Calculated properties

SbSeCl, S_Cl defect in a sheet, 1 in 12
functional: r2SCAN+D3(BJ)
remark: doubtful
vacuum work function: 5.83 eV

tetragonal Y4SiSe3 [I4/mmm], V_Se^0 defect (site 2 of 2), 32-atom cell, from the pure elements
functional: r2SCAN+SOC
E_form: 4.67 eV

cubic Hf6InSb [Pm-3], Bi_Sb defect, 1 in 4
functional: AM05
remark: doubtful: it includes the strain energy of another functional's geometry
ΔE_sub: 0.91 eV

rhombohedral MgTi3Co4 [R-3m], V_Ti^0 defect (8-fold site), 32-atom cell, from the pure elements
functional: PBEsol
E_form: 3.23 eV

orthorhombic BaO3 [Aea2], (010) slab, 3.6 Å film
functional: PBEsol
ionization potential (IP): 4.38 eV

orthorhombic Li5PS4Cl2 [Amm2], Bi_S defect (4-fold site), 6.25% Bi
functional: r²SCAN
largest local magnetic moment (spin contribution): 0.533 μB

Hf3Zr3CN3 [Cm], neutral Zr-on-Hf antisite (next to 3 C and 3 N), 30-atom cell
functional: r2SCAN+SOC
electronic density of states near the Fermi level (within about 0.4 eV): 0.476 states/eV per atom

CuCrGeS4 [C2/m], neutral Ge vacancy, 28-atom cell
functional: PBE0
remark: doubtful
net spin magnetization integrated over the cell: 0.500 μB
largest local magnetic moment (spin contribution): 2.874 μB

monoclinic MgPb2SnSe4 [C2/m], (010) slab, 4.2 Å film
functional: PBEsol
electron affinity (EA): 3.14 eV

tetragonal Cu3AsSe4 [I-42m], Sc_Cu defect (site 1 of 2), 1 in 12
functional: TM
electronic density of states near the Fermi level (within about 0.4 eV): 0.399 states/eV per atom

rhombohedral Fe3Ga2 [R-3m], (11-20) slab, 8.1 Å film
functional: HSE12
remark: doubtful: the cells may be in different spin or electronic states, so their differences needn't come from the stated change
net magnetic moment μ: 1.70 μB per atom

hexagonal MoNi3 [P6_3/mmc], V_Mo^0 defect, 24-atom cell, Ni-rich
functional: LDA
remark: doubtful: it includes the strain energy of another functional's geometry
E_form: 1.30 eV

hexagonal Zr4GaSnN2 [P-6m2], Zr_i^0 defect, 32-atom cell, from the pure elements
functional: HSE06
remark: doubtful: it includes the strain energy of another functional's geometry
E_form: 1.87 eV

monoclinic Co2NiB [C2]
functional: PBEsol
electronic density of states near the Fermi level (within about 0.4 eV): 1.023 states/eV per atom
spin polarization near the Fermi level: -49.58 %
largest local magnetic moment (spin contribution): 1.411 μB

TiTaO4, film, in (010) orientation,, about 11 Å thick (on the ordered crystal's own axes), with Se for the outermost O
functional: PBEsol
net magnetic moment μ: 0.17 μB per atom

tetragonal Ti2MoNi [P4/mmm]
functional: MS-PBEl
electronic density of states near the Fermi level (within about 0.4 eV): 0.892 states/eV per atom